Relaxed structures from a DFT study of Rh(cyclo[CH2CHCHCHCHCH])(EtCp) adsorbed on Rh(100)

They can include metastable forms and reference structures, such as a clean host or a free molecule. Learned potentials proposed many of the starting structures, and made any amorphous part.

A slab (C13H16Rh126), relaxed in rev-vdW-DF2 with the first 75 atoms held:
155
Lattice="13.4753 0 0 0 13.4753 0 0 0 25" pbc="T T F"
Rh 0 0 6
Rh 2.695 0 6
Rh 5.39 0 6
Rh 8.085 0 6
Rh 10.78 0 6
Rh 0 2.695 6
Rh 2.695 2.695 6
Rh 5.39 2.695 6
Rh 8.085 2.695 6
Rh 10.78 2.695 6
Rh 0 5.39 6
Rh 2.695 5.39 6
Rh 5.39 5.39 6
Rh 8.085 5.39 6
Rh 10.78 5.39 6
Rh 0 8.085 6
Rh 2.695 8.085 6
Rh 5.39 8.085 6
Rh 8.085 8.085 6
Rh 10.78 8.085 6
Rh 0 10.78 6
Rh 2.695 10.78 6
Rh 5.39 10.78 6
Rh 8.085 10.78 6
Rh 10.78 10.78 6
Rh 1.348 1.348 7.906
Rh 4.043 1.348 7.906
Rh 6.738 1.348 7.906
Rh 9.433 1.348 7.906
Rh 12.128 1.348 7.906
Rh 1.348 4.043 7.906
Rh 4.043 4.043 7.906
Rh 6.738 4.043 7.906
Rh 9.433 4.043 7.906
Rh 12.128 4.043 7.906
Rh 1.348 6.738 7.906
Rh 4.043 6.738 7.906
Rh 6.738 6.738 7.906
Rh 9.433 6.738 7.906
Rh 12.128 6.738 7.906
Rh 1.348 9.433 7.906
Rh 4.043 9.433 7.906
Rh 6.738 9.433 7.906
Rh 9.433 9.433 7.906
Rh 12.128 9.433 7.906
Rh 1.348 12.128 7.906
Rh 4.043 12.128 7.906
Rh 6.738 12.128 7.906
Rh 9.433 12.128 7.906
Rh 12.128 12.128 7.906
Rh 0 0 9.811
Rh 2.695 0 9.811
Rh 5.39 0 9.811
Rh 8.085 0 9.811
Rh 10.78 0 9.811
Rh 0 2.695 9.811
Rh 2.695 2.695 9.811
Rh 5.39 2.695 9.811
Rh 8.085 2.695 9.811
Rh 10.78 2.695 9.811
Rh 0 5.39 9.811
Rh 2.695 5.39 9.811
Rh 5.39 5.39 9.811
Rh 8.085 5.39 9.811
Rh 10.78 5.39 9.811
Rh 0 8.085 9.811
Rh 2.695 8.085 9.811
Rh 5.39 8.085 9.811
Rh 8.085 8.085 9.811
Rh 10.78 8.085 9.811
Rh 0 10.78 9.811
Rh 2.695 10.78 9.811
Rh 5.39 10.78 9.811
Rh 8.085 10.78 9.811
Rh 10.78 10.78 9.811
Rh 12.122 1.35 11.733
Rh 6.73 1.365 11.74
Rh 9.429 1.353 11.721
Rh 4.049 4.021 11.731
Rh 6.735 4.034 11.741
Rh 9.433 4.046 11.72
Rh 12.131 4.043 11.721
Rh 1.345 6.737 11.723
Rh 6.744 6.743 11.731
Rh 9.434 6.741 11.724
Rh 12.127 6.741 11.721
Rh 4.048 6.753 11.72
Rh 1.343 9.437 11.738
Rh 4.038 9.44 11.729
Rh 6.74 9.434 11.72
Rh 9.435 9.431 11.725
Rh 12.137 9.44 11.742
Rh 1.337 12.131 11.725
Rh 4.043 12.13 11.733
Rh 6.743 12.13 11.709
Rh 9.432 12.127 11.715
Rh 12.117 12.121 11.733
Rh 1.35 1.349 11.772
Rh 4.036 1.353 11.78
Rh 1.36 4.019 11.755
Rh 10.748 0.01 13.543
Rh 8.105 5.399 13.55
Rh 0.003 8.056 13.546
Rh 2.699 8.084 13.542
Rh 5.393 8.115 13.547
Rh 5.412 10.79 13.543
Rh 10.75 10.78 13.543
Rh 8.088 13.47 13.545
Rh 8.108 2.703 13.55
Rh 10.779 2.701 13.557
Rh 13.452 2.712 13.561
Rh 2.717 5.402 13.562
Rh 5.385 5.401 13.559
Rh 10.784 5.39 13.553
Rh 13.462 5.392 13.552
Rh 8.084 8.091 13.552
Rh 10.782 8.083 13.556
Rh 2.694 10.787 13.6
Rh 8.08 10.782 13.555
Rh 2.592 13.396 13.633
Rh 5.471 13.443 13.558
Rh 13.421 13.46 13.604
Rh 13.443 10.766 13.655
Rh 2.662 2.769 13.751
Rh 5.459 2.769 13.776
Rh 4.093 1.163 15.242
C 3.353 5.095 15.543
C 4.836 5.092 15.558
C 2.358 11.401 15.629
C 1.048 10.774 15.7
C 13.319 11.547 15.683
C 2.424 12.882 15.704
C 13.394 13.011 15.676
C 2.911 3.706 15.781
C 5.297 3.716 15.872
H 12.479 0.024 16.043
H 7.327 1.632 15.984
H 2.816 5.924 16.026
H 5.365 5.932 16.034
H 1.006 9.735 16.032
H 12.394 11.076 16.035
H 7.38 4.14 16.139
H 3.192 10.84 16.073
H 1.243 1.172 16.192
C 4.093 2.941 16.246
H 1.934 3.538 16.245
C 1.191 0.079 16.3
H 3.354 13.141 16.312
C 6.586 3.57 16.657
C 7.065 2.147 16.925
H 4.056 2.472 17.252
H 6.295 1.541 17.431
H 1.169 13.339 17.395
H 7.96 2.153 17.564
H 6.425 4.086 17.626

A slab (C13H16Rh126), relaxed in rev-vdW-DF2 with the first 75 atoms held:
155
Lattice="13.4753 0 0 0 13.4753 0 0 0 25" pbc="T T F"
Rh 0 0 6
Rh 2.695 0 6
Rh 5.39 0 6
Rh 8.085 0 6
Rh 10.78 0 6
Rh 0 2.695 6
Rh 2.695 2.695 6
Rh 5.39 2.695 6
Rh 8.085 2.695 6
Rh 10.78 2.695 6
Rh 0 5.39 6
Rh 2.695 5.39 6
Rh 5.39 5.39 6
Rh 8.085 5.39 6
Rh 10.78 5.39 6
Rh 0 8.085 6
Rh 2.695 8.085 6
Rh 5.39 8.085 6
Rh 8.085 8.085 6
Rh 10.78 8.085 6
Rh 0 10.78 6
Rh 2.695 10.78 6
Rh 5.39 10.78 6
Rh 8.085 10.78 6
Rh 10.78 10.78 6
Rh 1.348 1.348 7.906
Rh 4.043 1.348 7.906
Rh 6.738 1.348 7.906
Rh 9.433 1.348 7.906
Rh 12.128 1.348 7.906
Rh 1.348 4.043 7.906
Rh 4.043 4.043 7.906
Rh 6.738 4.043 7.906
Rh 9.433 4.043 7.906
Rh 12.128 4.043 7.906
Rh 1.348 6.738 7.906
Rh 4.043 6.738 7.906
Rh 6.738 6.738 7.906
Rh 9.433 6.738 7.906
Rh 12.128 6.738 7.906
Rh 1.348 9.433 7.906
Rh 4.043 9.433 7.906
Rh 6.738 9.433 7.906
Rh 9.433 9.433 7.906
Rh 12.128 9.433 7.906
Rh 1.348 12.128 7.906
Rh 4.043 12.128 7.906
Rh 6.738 12.128 7.906
Rh 9.433 12.128 7.906
Rh 12.128 12.128 7.906
Rh 0 0 9.811
Rh 2.695 0 9.811
Rh 5.39 0 9.811
Rh 8.085 0 9.811
Rh 10.78 0 9.811
Rh 0 2.695 9.811
Rh 2.695 2.695 9.811
Rh 5.39 2.695 9.811
Rh 8.085 2.695 9.811
Rh 10.78 2.695 9.811
Rh 0 5.39 9.811
Rh 2.695 5.39 9.811
Rh 5.39 5.39 9.811
Rh 8.085 5.39 9.811
Rh 10.78 5.39 9.811
Rh 0 8.085 9.811
Rh 2.695 8.085 9.811
Rh 5.39 8.085 9.811
Rh 8.085 8.085 9.811
Rh 10.78 8.085 9.811
Rh 0 10.78 9.811
Rh 2.695 10.78 9.811
Rh 5.39 10.78 9.811
Rh 8.085 10.78 9.811
Rh 10.78 10.78 9.811
Rh 1.341 1.332 11.741
Rh 4.044 1.341 11.721
Rh 6.73 1.353 11.732
Rh 9.424 1.359 11.734
Rh 12.132 1.35 11.743
Rh 1.341 4.027 11.727
Rh 4.039 4.039 11.72
Rh 6.729 4.045 11.74
Rh 12.12 4.04 11.745
Rh 9.416 4.059 11.706
Rh 1.346 6.728 11.72
Rh 4.045 6.737 11.722
Rh 6.744 6.731 11.74
Rh 9.431 6.746 11.739
Rh 12.121 6.735 11.73
Rh 1.349 9.432 11.729
Rh 4.048 9.428 11.722
Rh 6.742 9.434 11.724
Rh 9.44 9.448 11.734
Rh 12.129 9.433 11.74
Rh 1.343 12.129 11.743
Rh 4.052 12.124 11.718
Rh 6.747 12.129 11.723
Rh 9.455 12.13 11.748
Rh 12.143 12.132 11.746
Rh 5.356 5.39 13.545
Rh 0.007 8.043 13.534
Rh 2.696 8.076 13.55
Rh 8.086 8.12 13.545
Rh 10.777 8.104 13.546
Rh 2.734 10.767 13.538
Rh 2.731 13.469 13.546
Rh 8.084 13.462 13.546
Rh 10.761 0.022 13.562
Rh 0.028 2.676 13.582
Rh 2.691 2.694 13.554
Rh 5.358 2.687 13.552
Rh 8.073 2.704 13.596
Rh 0.021 5.374 13.556
Rh 2.692 5.386 13.552
Rh 10.762 5.403 13.61
Rh 5.39 8.087 13.555
Rh 0.038 10.74 13.632
Rh 5.405 10.781 13.553
Rh 8.084 10.785 13.561
Rh 5.402 13.473 13.555
Rh 10.693 2.789 13.658
Rh 8.049 5.428 13.657
Rh 10.803 10.825 13.667
Rh 0.118 13.377 13.776
Rh 12.098 1.351 15.227
C 8.647 3.156 15.601
C 10.112 3.421 15.602
C 10.319 4.907 15.648
C 7.975 4.454 15.669
H 13.274 5.289 15.715
C 8.962 5.495 15.657
C 12.637 10.35 15.664
C 0.321 11.184 15.716
H 12.756 9.273 15.83
C 11.299 10.917 15.751
C 0.183 12.632 15.885
H 6.955 4.572 16.036
H 1.284 10.738 15.993
H 8.247 2.288 16.137
H 8.791 6.499 16.053
H 10.534 10.193 16.073
H 1.098 13.137 16.217
H 10.714 2.826 16.327
H 10.262 12.734 16.352
C 12.407 13.161 16.432
H 11.319 6.603 16.5
C 12.727 4.97 16.635
C 11.304 5.508 16.643
C 11.215 12.215 16.552
H 12.772 3.87 16.663
H 12.562 0.29 17.35
H 13.303 5.361 17.487
H 11.152 11.908 17.62
H 10.87 5.337 17.651

A slab (C13H16Rh126), relaxed in rev-vdW-DF2 with the first 75 atoms held:
155
Lattice="13.4753 0 0 0 13.4753 0 0 0 25" pbc="T T F"
Rh 0 0 6
Rh 2.695 0 6
Rh 5.39 0 6
Rh 8.085 0 6
Rh 10.78 0 6
Rh 0 2.695 6
Rh 2.695 2.695 6
Rh 5.39 2.695 6
Rh 8.085 2.695 6
Rh 10.78 2.695 6
Rh 0 5.39 6
Rh 2.695 5.39 6
Rh 5.39 5.39 6
Rh 8.085 5.39 6
Rh 10.78 5.39 6
Rh 0 8.085 6
Rh 2.695 8.085 6
Rh 5.39 8.085 6
Rh 8.085 8.085 6
Rh 10.78 8.085 6
Rh 0 10.78 6
Rh 2.695 10.78 6
Rh 5.39 10.78 6
Rh 8.085 10.78 6
Rh 10.78 10.78 6
Rh 1.348 1.348 7.906
Rh 4.043 1.348 7.906
Rh 6.738 1.348 7.906
Rh 9.433 1.348 7.906
Rh 12.128 1.348 7.906
Rh 1.348 4.043 7.906
Rh 4.043 4.043 7.906
Rh 6.738 4.043 7.906
Rh 9.433 4.043 7.906
Rh 12.128 4.043 7.906
Rh 1.348 6.738 7.906
Rh 4.043 6.738 7.906
Rh 6.738 6.738 7.906
Rh 9.433 6.738 7.906
Rh 12.128 6.738 7.906
Rh 1.348 9.433 7.906
Rh 4.043 9.433 7.906
Rh 6.738 9.433 7.906
Rh 9.433 9.433 7.906
Rh 12.128 9.433 7.906
Rh 1.348 12.128 7.906
Rh 4.043 12.128 7.906
Rh 6.738 12.128 7.906
Rh 9.433 12.128 7.906
Rh 12.128 12.128 7.906
Rh 0 0 9.811
Rh 2.695 0 9.811
Rh 5.39 0 9.811
Rh 8.085 0 9.811
Rh 10.78 0 9.811
Rh 0 2.695 9.811
Rh 2.695 2.695 9.811
Rh 5.39 2.695 9.811
Rh 8.085 2.695 9.811
Rh 10.78 2.695 9.811
Rh 0 5.39 9.811
Rh 2.695 5.39 9.811
Rh 5.39 5.39 9.811
Rh 8.085 5.39 9.811
Rh 10.78 5.39 9.811
Rh 0 8.085 9.811
Rh 2.695 8.085 9.811
Rh 5.39 8.085 9.811
Rh 8.085 8.085 9.811
Rh 10.78 8.085 9.811
Rh 0 10.78 9.811
Rh 2.695 10.78 9.811
Rh 5.39 10.78 9.811
Rh 8.085 10.78 9.811
Rh 10.78 10.78 9.811
Rh 1.345 1.346 11.72
Rh 4.04 1.343 11.72
Rh 6.737 1.344 11.718
Rh 9.432 1.35 11.724
Rh 12.124 1.35 11.722
Rh 1.347 4.046 11.721
Rh 4.042 4.039 11.732
Rh 6.745 4.035 11.735
Rh 12.124 4.043 11.721
Rh 9.424 4.053 11.742
Rh 6.731 6.731 11.729
Rh 9.428 6.732 11.735
Rh 12.129 6.737 11.723
Rh 1.363 9.442 11.736
Rh 6.742 9.437 11.723
Rh 9.428 9.429 11.725
Rh 12.119 9.44 11.72
Rh 4.02 12.112 11.747
Rh 6.726 12.127 11.719
Rh 9.428 12.131 11.719
Rh 12.125 12.134 11.727
Rh 4.039 6.743 11.769
Rh 1.367 6.752 11.76
Rh 4.029 9.425 11.767
Rh 1.357 12.121 11.755
Rh 2.698 0.03 13.548
Rh 13.46 0.028 13.547
Rh 5.38 2.664 13.543
Rh 8.086 2.665 13.544
Rh 10.809 5.393 13.547
Rh 10.779 8.089 13.538
Rh 8.078 10.802 13.541
Rh 10.748 10.783 13.541
Rh 5.395 -0.001 13.551
Rh 10.773 0.001 13.552
Rh -0.001 2.7 13.553
Rh 2.688 2.697 13.556
Rh 10.783 2.696 13.555
Rh 5.405 5.346 13.605
Rh 2.681 5.365 13.559
Rh 13.472 5.376 13.553
Rh 5.468 8.017 13.62
Rh 8.084 8.086 13.593
Rh 13.447 8.103 13.574
Rh 5.433 10.835 13.568
Rh 13.429 10.788 13.576
Rh 8.084 13.471 13.555
Rh 8.101 5.36 13.658
Rh 2.638 8.059 13.724
Rh 2.666 10.821 13.747
Rh 4.298 9.47 15.347
C 7.482 7.758 15.615
C 0.204 8.73 15.571
C 0.045 10.199 15.599
C 7.305 5.245 15.686
C 5.842 5.338 15.678
C 8.091 6.44 15.701
C 5.997 7.839 15.659
C 1.647 8.442 15.681
C 1.36 10.818 15.758
C 2.334 9.74 15.89
H 7.765 4.315 16.04
H 9.128 6.388 16.039
H 0.869 12.898 15.959
H 5.341 4.435 16.054
H 12.95 8.092 16.086
H 8.045 8.586 16.068
H 12.633 10.655 16.054
H 4.222 6.683 16.18
H 1.965 7.552 16.233
C 5.315 6.625 16.288
H 5.773 8.801 16.276
H 2.565 12.52 16.289
C 1.535 12.154 16.439
H 3.072 9.864 16.783
H 5.534 6.621 17.381
C 1.218 12.074 17.94
H 0.179 11.753 18.11
H 1.882 11.359 18.45
H 1.352 13.057 18.411

A slab (C13H16Rh126), relaxed in rev-vdW-DF2 with the first 75 atoms held:
155
Lattice="13.4753 0 0 0 13.4753 0 0 0 25" pbc="T T F"
Rh 0 0 6
Rh 2.695 0 6
Rh 5.39 0 6
Rh 8.085 0 6
Rh 10.78 0 6
Rh 0 2.695 6
Rh 2.695 2.695 6
Rh 5.39 2.695 6
Rh 8.085 2.695 6
Rh 10.78 2.695 6
Rh 0 5.39 6
Rh 2.695 5.39 6
Rh 5.39 5.39 6
Rh 8.085 5.39 6
Rh 10.78 5.39 6
Rh 0 8.085 6
Rh 2.695 8.085 6
Rh 5.39 8.085 6
Rh 8.085 8.085 6
Rh 10.78 8.085 6
Rh 0 10.78 6
Rh 2.695 10.78 6
Rh 5.39 10.78 6
Rh 8.085 10.78 6
Rh 10.78 10.78 6
Rh 1.348 1.348 7.906
Rh 4.043 1.348 7.906
Rh 6.738 1.348 7.906
Rh 9.433 1.348 7.906
Rh 12.128 1.348 7.906
Rh 1.348 4.043 7.906
Rh 4.043 4.043 7.906
Rh 6.738 4.043 7.906
Rh 9.433 4.043 7.906
Rh 12.128 4.043 7.906
Rh 1.348 6.738 7.906
Rh 4.043 6.738 7.906
Rh 6.738 6.738 7.906
Rh 9.433 6.738 7.906
Rh 12.128 6.738 7.906
Rh 1.348 9.433 7.906
Rh 4.043 9.433 7.906
Rh 6.738 9.433 7.906
Rh 9.433 9.433 7.906
Rh 12.128 9.433 7.906
Rh 1.348 12.128 7.906
Rh 4.043 12.128 7.906
Rh 6.738 12.128 7.906
Rh 9.433 12.128 7.906
Rh 12.128 12.128 7.906
Rh 0 0 9.811
Rh 2.695 0 9.811
Rh 5.39 0 9.811
Rh 8.085 0 9.811
Rh 10.78 0 9.811
Rh 0 2.695 9.811
Rh 2.695 2.695 9.811
Rh 5.39 2.695 9.811
Rh 8.085 2.695 9.811
Rh 10.78 2.695 9.811
Rh 0 5.39 9.811
Rh 2.695 5.39 9.811
Rh 5.39 5.39 9.811
Rh 8.085 5.39 9.811
Rh 10.78 5.39 9.811
Rh 0 8.085 9.811
Rh 2.695 8.085 9.811
Rh 5.39 8.085 9.811
Rh 8.085 8.085 9.811
Rh 10.78 8.085 9.811
Rh 0 10.78 9.811
Rh 2.695 10.78 9.811
Rh 5.39 10.78 9.811
Rh 8.085 10.78 9.811
Rh 10.78 10.78 9.811
Rh 1.345 1.345 11.72
Rh 4.04 1.343 11.72
Rh 6.737 1.344 11.717
Rh 9.433 1.35 11.725
Rh 12.124 1.351 11.722
Rh 1.347 4.046 11.72
Rh 4.042 4.039 11.732
Rh 6.744 4.035 11.735
Rh 12.125 4.042 11.721
Rh 9.424 4.053 11.742
Rh 6.73 6.731 11.731
Rh 9.429 6.731 11.735
Rh 12.13 6.736 11.723
Rh 1.366 9.442 11.733
Rh 6.741 9.437 11.723
Rh 9.428 9.43 11.725
Rh 12.118 9.439 11.718
Rh 4.02 12.112 11.75
Rh 6.726 12.126 11.718
Rh 9.428 12.131 11.719
Rh 12.123 12.136 11.728
Rh 4.038 6.742 11.771
Rh 1.37 6.751 11.759
Rh 4.028 9.427 11.772
Rh 1.357 12.122 11.754
Rh 5.398 0 13.547
Rh 13.462 0.025 13.549
Rh 5.38 2.664 13.543
Rh 8.085 2.665 13.543
Rh 10.809 5.393 13.546
Rh 10.78 8.089 13.537
Rh 8.077 10.801 13.542
Rh 10.749 10.783 13.542
Rh 2.69 0.032 13.552
Rh 10.774 0.001 13.552
Rh 0 2.699 13.553
Rh 2.689 2.698 13.556
Rh 10.783 2.696 13.555
Rh 5.404 5.345 13.607
Rh 2.68 5.364 13.56
Rh 13.473 5.375 13.552
Rh 5.467 8.014 13.621
Rh 8.086 8.084 13.589
Rh 13.452 8.104 13.565
Rh 5.428 10.833 13.566
Rh 13.441 10.783 13.565
Rh 8.084 13.471 13.555
Rh 8.102 5.359 13.66
Rh 2.64 8.061 13.73
Rh 2.655 10.824 13.768
Rh 4.303 9.475 15.35
C 7.506 7.737 15.611
C 0.216 8.731 15.556
C 0.116 10.207 15.578
C 7.299 5.226 15.688
C 5.837 5.335 15.681
C 8.099 6.411 15.7
C 6.022 7.833 15.657
C 1.641 8.387 15.706
C 1.454 10.772 15.812
H 3.367 13 15.794
H 7.748 4.289 16.037
H 9.135 6.348 16.042
C 2.364 9.646 15.989
H 12.721 10.688 16.046
H 5.325 4.439 16.058
H 12.924 8.127 16.058
H 8.077 8.558 16.067
H 0.883 12.804 16.132
H 4.234 6.7 16.186
H 1.917 7.463 16.222
C 5.326 6.629 16.291
H 5.809 8.802 16.26
C 1.562 12.063 16.595
C 2.946 12.676 16.768
H 3.077 9.692 16.89
H 3.67 11.969 17.203
H 2.896 0.085 17.419
H 5.55 6.625 17.383
H 1.137 11.849 17.598

A slab (C13H16Rh126), relaxed in rev-vdW-DF2 with the first 75 atoms held:
155
Lattice="13.4753 0 0 0 13.4753 0 0 0 25" pbc="T T F"
Rh 0 0 6
Rh 2.695 0 6
Rh 5.39 0 6
Rh 8.085 0 6
Rh 10.78 0 6
Rh 0 2.695 6
Rh 2.695 2.695 6
Rh 5.39 2.695 6
Rh 8.085 2.695 6
Rh 10.78 2.695 6
Rh 0 5.39 6
Rh 2.695 5.39 6
Rh 5.39 5.39 6
Rh 8.085 5.39 6
Rh 10.78 5.39 6
Rh 0 8.085 6
Rh 2.695 8.085 6
Rh 5.39 8.085 6
Rh 8.085 8.085 6
Rh 10.78 8.085 6
Rh 0 10.78 6
Rh 2.695 10.78 6
Rh 5.39 10.78 6
Rh 8.085 10.78 6
Rh 10.78 10.78 6
Rh 1.348 1.348 7.906
Rh 4.043 1.348 7.906
Rh 6.738 1.348 7.906
Rh 9.433 1.348 7.906
Rh 12.128 1.348 7.906
Rh 1.348 4.043 7.906
Rh 4.043 4.043 7.906
Rh 6.738 4.043 7.906
Rh 9.433 4.043 7.906
Rh 12.128 4.043 7.906
Rh 1.348 6.738 7.906
Rh 4.043 6.738 7.906
Rh 6.738 6.738 7.906
Rh 9.433 6.738 7.906
Rh 12.128 6.738 7.906
Rh 1.348 9.433 7.906
Rh 4.043 9.433 7.906
Rh 6.738 9.433 7.906
Rh 9.433 9.433 7.906
Rh 12.128 9.433 7.906
Rh 1.348 12.128 7.906
Rh 4.043 12.128 7.906
Rh 6.738 12.128 7.906
Rh 9.433 12.128 7.906
Rh 12.128 12.128 7.906
Rh 0 0 9.811
Rh 2.695 0 9.811
Rh 5.39 0 9.811
Rh 8.085 0 9.811
Rh 10.78 0 9.811
Rh 0 2.695 9.811
Rh 2.695 2.695 9.811
Rh 5.39 2.695 9.811
Rh 8.085 2.695 9.811
Rh 10.78 2.695 9.811
Rh 0 5.39 9.811
Rh 2.695 5.39 9.811
Rh 5.39 5.39 9.811
Rh 8.085 5.39 9.811
Rh 10.78 5.39 9.811
Rh 0 8.085 9.811
Rh 2.695 8.085 9.811
Rh 5.39 8.085 9.811
Rh 8.085 8.085 9.811
Rh 10.78 8.085 9.811
Rh 0 10.78 9.811
Rh 2.695 10.78 9.811
Rh 5.39 10.78 9.811
Rh 8.085 10.78 9.811
Rh 10.78 10.78 9.811
Rh 4.04 1.345 11.722
Rh 6.744 1.334 11.728
Rh 1.341 1.355 11.743
Rh 9.438 1.358 11.732
Rh 12.127 1.361 11.712
Rh 1.341 4.039 11.742
Rh 4.038 4.043 11.722
Rh 6.742 4.04 11.72
Rh 9.449 4.038 11.746
Rh 12.133 4.044 11.746
Rh 1.351 6.734 11.72
Rh 4.046 6.735 11.738
Rh 6.736 6.742 11.748
Rh 9.414 6.746 11.748
Rh 12.124 6.737 11.719
Rh 1.343 9.434 11.72
Rh 4.037 9.423 11.733
Rh 6.751 9.436 11.739
Rh 9.431 9.427 11.74
Rh 12.121 9.44 11.723
Rh 1.348 12.133 11.736
Rh 4.035 12.124 11.735
Rh 6.73 12.118 11.743
Rh 9.425 12.123 11.725
Rh 12.134 12.13 11.72
Rh 8.057 2.688 13.549
Rh 2.671 8.082 13.547
Rh 10.808 8.09 13.547
Rh 2.673 10.783 13.548
Rh 13.473 10.764 13.549
Rh 2.71 -0.001 13.555
Rh 5.382 0.013 13.554
Rh 8.057 0.015 13.573
Rh 10.799 0.035 13.583
Rh 13.449 0.008 13.601
Rh 0.004 2.688 13.625
Rh 2.714 2.694 13.553
Rh 5.386 2.693 13.558
Rh 0.003 5.419 13.552
Rh 2.695 5.388 13.556
Rh 5.387 5.359 13.552
Rh 8.083 5.365 13.553
Rh 10.779 5.419 13.553
Rh 0.001 8.084 13.557
Rh 5.379 8.09 13.601
Rh 5.37 10.751 13.602
Rh 8.058 10.77 13.647
Rh 10.826 10.759 13.573
Rh 10.754 2.714 13.685
Rh 8.1 8.082 13.678
Rh 9.521 12.123 15.302
C 11.206 0.479 15.588
C 12.706 0.479 15.553
C 13.136 1.89 15.608
C 5.644 8.732 15.628
C 10.758 1.9 15.722
C 11.945 2.723 15.689
C 6.985 8.181 15.709
C 8.142 9.027 15.693
C 5.478 10.195 15.651
C 7.978 10.498 15.746
H 8.614 1.926 15.88
H 9.373 4.37 16.027
H 9.092 8.613 16.046
H 4.492 10.507 16.027
H 0.593 2.173 16.106
H 11.975 3.751 16.051
H 7.093 7.154 16.066
H 4.838 8.124 16.061
H 13.248 13.192 16.128
H 6.504 12.045 16.156
C 6.627 10.959 16.29
H 10.764 13.233 16.362
C 9.496 2.24 16.483
H 8.817 10.896 16.471
C 9.345 3.7 16.904
H 9.47 1.594 17.384
H 8.38 3.85 17.408
H 6.608 10.768 17.389
H 10.142 4.007 17.598
